Task: estimate the PET-OMAD-S (machine-learned potential) result for InAl3As2Sb2 (space group R3m).
Answer: elastic stiffness constant C44 24.86 GPa, VRH Poisson's ratio 0.276, hardness (Vickers, empirical estimate) 4.273 GPa, longitudinal wave velocity of the polycrystalline aggregate 4.521 km s⁻¹, shear sound speed (polycrystalline) 2.514 km s⁻¹ and Debye temperature from elastic wave velocities 276.8 K

Task: estimate the PET-OMat-S (machine-learned potential) result for hexagonal B8HfV3 (space group P6/mmm).
Answer: elastic stiffness constant C44 220.1 GPa, VRH Poisson's ratio 0.159, longitudinal wave velocity of the polycrystalline aggregate 9.068 km s⁻¹, shear sound speed (polycrystalline) 5.775 km s⁻¹ and Debye temperature from elastic wave velocities 930.5 K

Q: What does SevenNet-0 (machine-learned potential) give for tetragonal NPt6Zn2 (space group P4/mmm) (remark: doubtful: it relaxed to a cell whose proportions differ from the given one's by over 8%)?
A: The elastic stiffness constant C44 is 15.51 GPa, the VRH Poisson's ratio is 0.410, the longitudinal wave velocity of the polycrystalline aggregate is 4.512 km s⁻¹, the shear sound speed (polycrystalline) is 1.765 km s⁻¹ and the Debye temperature from elastic wave velocities is 246.8 K.

Task: estimate the PET-MAD-S 1.6 (machine-learned potential) result for trigonal Ga3In3P4Sb2 (space group P3m1).
Answer: elastic stiffness constant C44 26.93 GPa, VRH Poisson's ratio 0.284, hardness (Vickers, empirical estimate) 4.535 GPa, longitudinal wave velocity of the polycrystalline aggregate 4.484 km s⁻¹, shear sound speed (polycrystalline) 2.463 km s⁻¹ and Debye temperature from elastic wave velocities 276.8 K

Q: What does BEEF-vdW give for MgTaCu2 (space group Fm-3m)?
A: The elastic stiffness constant C44 is 85.75 GPa, the VRH Poisson's ratio is 0.299, the longitudinal wave velocity of the polycrystalline aggregate is 4.713 km s⁻¹, the shear sound speed (polycrystalline) is 2.526 km s⁻¹ and the Debye temperature from elastic wave velocities is 338.9 K.

Q: What does PET-OMat-S (machine-learned potential) give for tetragonal As4BeGe2Mg (space group I-42m)?
A: The elastic stiffness constant C44 is 44.46 GPa, the VRH Poisson's ratio is 0.263, the longitudinal wave velocity of the polycrystalline aggregate is 4.843 km s⁻¹, the shear sound speed (polycrystalline) is 2.746 km s⁻¹ and the Debye temperature from elastic wave velocities is 320.4 K.

Task: estimate the PET-OMat-S (machine-learned potential) result for trigonal BaCaLi2Sb2 (space group P-3m1).
Answer: elastic stiffness constant C44 26.00 GPa, VRH Poisson's ratio 0.188, longitudinal wave velocity of the polycrystalline aggregate 3.968 km s⁻¹, shear sound speed (polycrystalline) 2.459 km s⁻¹ and Debye temperature from elastic wave velocities 265.2 K

Task: estimate the PET-MAD-S 1.6 (machine-learned potential) result for trigonal Ge8SiSn3 (space group P3m1).
Answer: elastic stiffness constant C44 26.97 GPa, VRH Poisson's ratio 0.259, hardness (Vickers, empirical estimate) 4.832 GPa, longitudinal wave velocity of the polycrystalline aggregate 4.358 km s⁻¹, shear sound speed (polycrystalline) 2.484 km s⁻¹ and Debye temperature from elastic wave velocities 278.3 K

Q: What does DFT-PBEsol give for ZrFeIrIn (space group F-43m)?
A: The elastic stiffness constant C44 is 106.8 GPa, the VRH Poisson's ratio is 0.299, the longitudinal wave velocity of the polycrystalline aggregate is 5.179 km s⁻¹, the shear sound speed (polycrystalline) is 2.774 km s⁻¹ and the Debye temperature from elastic wave velocities is 367.0 K.

Task: estimate the MACE-MPA-0 (machine-learned potential) result for RuPt4 (space group I4/m).
Answer: elastic stiffness constant C44 125.8 GPa, VRH Poisson's ratio 0.342, longitudinal wave velocity of the polycrystalline aggregate 4.593 km s⁻¹, shear sound speed (polycrystalline) 2.251 km s⁻¹ and Debye temperature from elastic wave velocities 303.7 K

Q: What does DFT-HSE06 give for rhombohedral Hf2N2Ti (space group R-3m)?
A: The elastic stiffness constant C44 is 139.2 GPa, the VRH Poisson's ratio is 0.226, the longitudinal wave velocity of the polycrystalline aggregate is 6.134 km s⁻¹, the shear sound speed (polycrystalline) is 3.648 km s⁻¹ and the Debye temperature from elastic wave velocities is 512.6 K.

Q: What does SevenNet-l3i5 (machine-learned potential) give for tetragonal F8Li5Lu (space group I-4m2)?
A: The elastic stiffness constant C44 is 32.18 GPa, the VRH Poisson's ratio is 0.287, the longitudinal wave velocity of the polycrystalline aggregate is 5.267 km s⁻¹, the shear sound speed (polycrystalline) is 2.877 km s⁻¹ and the Debye temperature from elastic wave velocities is 442.6 K.

Q: What does DFT-HSE06 give for hexagonal BaInPd (space group P-6m2)?
A: The elastic stiffness constant C44 is 11.14 GPa.

Task: estimate the DFT-PBEsol result for trigonal Cd2S3TeZn2 (space group P3m1).
Answer: elastic stiffness constant C44 16.56 GPa, VRH Poisson's ratio 0.348, longitudinal wave velocity of the polycrystalline aggregate 4.098 km s⁻¹, shear sound speed (polycrystalline) 1.979 km s⁻¹ and Debye temperature from elastic wave velocities 229.9 K

Q: What does PET-OMat-S (machine-learned potential) give for tetragonal BiGaPt2Zr2 (space group I-42d)?
A: The elastic stiffness constant C44 is 60.23 GPa, the VRH Poisson's ratio is 0.302, the longitudinal wave velocity of the polycrystalline aggregate is 4.258 km s⁻¹, the shear sound speed (polycrystalline) is 2.266 km s⁻¹ and the Debye temperature from elastic wave velocities is 270.3 K.

Q: What does EAM (force field) give for tetragonal AgAl3Cu (space group I4mm)?
A: The elastic stiffness constant C44 is 41.36 GPa and the VRH Poisson's ratio is 0.354.

Q: What does PET-OMat-S (machine-learned potential) give for hexagonal AlC2RuTi4 (space group P-6m2)?
A: The elastic stiffness constant C44 is 39.15 GPa, the VRH Poisson's ratio is 0.314, the longitudinal wave velocity of the polycrystalline aggregate is 6.872 km s⁻¹, the shear sound speed (polycrystalline) is 3.579 km s⁻¹ and the Debye temperature from elastic wave velocities is 502.4 K.

Q: What does PET-OMat-S (machine-learned potential) give for MnCo3Ga4 (space group P4/mmm)?
A: The elastic stiffness constant C44 is 92.09 GPa, the VRH Poisson's ratio is 0.309, the longitudinal wave velocity of the polycrystalline aggregate is 5.223 km s⁻¹, the shear sound speed (polycrystalline) is 2.745 km s⁻¹ and the Debye temperature from elastic wave velocities is 395.4 K.

Q: What does PET-OMat-S (machine-learned potential) give for SrScAg5 (space group I-4m2)?
A: The elastic stiffness constant C44 is 15.11 GPa, the VRH Poisson's ratio is 0.342, the longitudinal wave velocity of the polycrystalline aggregate is 3.454 km s⁻¹, the shear sound speed (polycrystalline) is 1.692 km s⁻¹ and the Debye temperature from elastic wave velocities is 202.3 K.

Task: estimate the DFT-PBEsol result for rhombohedral AuLa2 (space group R-3m).
Answer: elastic stiffness constant C44 6.84 GPa, ħω_p (directional average) 4.027 eV, bare in-plane plasma frequency ω_p,ab 3.998 eV, intraband plasma frequency ω_p (E ∥ c) 4.083 eV, ⟨ρλ⟩ (orientational average) 11.33 10⁻¹⁶ Ω m² and ρλ figure of merit for basal-plane transport 11.35 10⁻¹⁶ Ω m²

Q: What does PET-OMat-S (machine-learned potential) give for MgAg2SnS4 (space group P-42m)?
A: The elastic stiffness constant C44 is 21.99 GPa, the VRH Poisson's ratio is 0.357, the longitudinal wave velocity of the polycrystalline aggregate is 4.196 km s⁻¹, the shear sound speed (polycrystalline) is 1.978 km s⁻¹ and the Debye temperature from elastic wave velocities is 228.5 K.

Task: estimate the PET-OMat-S (machine-learned potential) result for ScSi2NbO8 (space group I-4m2).
Answer: elastic stiffness constant C44 99.57 GPa, VRH Poisson's ratio 0.295, longitudinal wave velocity of the polycrystalline aggregate 9.026 km s⁻¹, shear sound speed (polycrystalline) 4.870 km s⁻¹ and Debye temperature from elastic wave velocities 733.7 K

Task: estimate the PET-OMat-S (machine-learned potential) result for hexagonal AsYZn (space group P-6m2).
Answer: elastic stiffness constant C44 50.36 GPa, VRH Poisson's ratio 0.316, longitudinal wave velocity of the polycrystalline aggregate 4.249 km s⁻¹, shear sound speed (polycrystalline) 2.204 km s⁻¹ and Debye temperature from elastic wave velocities 269.1 K

Task: estimate the SevenNet-l3i5+D3(BJ) (machine-learned potential) result for rhombohedral Mg5SSe4 (space group R3m).
Answer: elastic stiffness constant C44 12.94 GPa, VRH Poisson's ratio 0.360, longitudinal wave velocity of the polycrystalline aggregate 4.749 km s⁻¹, shear sound speed (polycrystalline) 2.222 km s⁻¹ and Debye temperature from elastic wave velocities 254.3 K

Q: What does SevenNet-l3i5 (machine-learned potential) give for rhombohedral Cd3O7Zn4 (space group R3m)?
A: The elastic stiffness constant C44 is 18.66 GPa, the VRH Poisson's ratio is 0.395, the longitudinal wave velocity of the polycrystalline aggregate is 4.998 km s⁻¹, the shear sound speed (polycrystalline) is 2.080 km s⁻¹ and the Debye temperature from elastic wave velocities is 288.8 K.

Task: estimate the PET-OMat-S (machine-learned potential) result for tetragonal EuIr2Ti2 (space group I4/mmm).
Answer: elastic stiffness constant C44 36.97 GPa, VRH Poisson's ratio 0.353, longitudinal wave velocity of the polycrystalline aggregate 4.129 km s⁻¹, shear sound speed (polycrystalline) 1.966 km s⁻¹ and Debye temperature from elastic wave velocities 242.8 K

Task: estimate the DFT-HSE06 result for MgNb2Rh3 (space group P4/mmm).
Answer: elastic stiffness constant C44 83.94 GPa and VRH Poisson's ratio 0.366

Task: estimate the DFT-PBEsol result for cubic Ga2PdRu (space group Fm-3m).
Answer: elastic stiffness constant C44 80.34 GPa, ħω_p (directional average) 5.347 eV, ⟨ρλ⟩ (orientational average) 12.17 10⁻¹⁶ Ω m², VRH Poisson's ratio 0.363, longitudinal wave velocity of the polycrystalline aggregate 5.119 km s⁻¹ and shear sound speed (polycrystalline) 2.371 km s⁻¹

Task: estimate the PET-OMAD-S (machine-learned potential) result for tetragonal CdHg4S5 (space group I-4m2).
Answer: elastic stiffness constant C44 23.29 GPa, VRH Poisson's ratio 0.386, longitudinal wave velocity of the polycrystalline aggregate 3.327 km s⁻¹, shear sound speed (polycrystalline) 1.434 km s⁻¹ and Debye temperature from elastic wave velocities 164.5 K

Q: What does SevenNet-0 (machine-learned potential) give for rhombohedral Cd5PbS6 (space group R3)?
A: The elastic stiffness constant C44 is 11.43 GPa, the VRH Poisson's ratio is 0.382, the longitudinal wave velocity of the polycrystalline aggregate is 3.630 km s⁻¹, the shear sound speed (polycrystalline) is 1.585 km s⁻¹ and the Debye temperature from elastic wave velocities is 176.3 K.

Q: What does PET-OMat-S (machine-learned potential) give for trigonal Ga3Ir2 (space group P-3m1)?
A: The elastic stiffness constant C44 is 39.48 GPa, the VRH Poisson's ratio is 0.360, the longitudinal wave velocity of the polycrystalline aggregate is 4.300 km s⁻¹, the shear sound speed (polycrystalline) is 2.010 km s⁻¹ and the Debye temperature from elastic wave velocities is 265.8 K.

Task: estimate the DFT-PBEsol result for cubic In2PdPt (space group Fm-3m).
Answer: elastic stiffness constant C44 53.41 GPa and VRH Poisson's ratio 0.409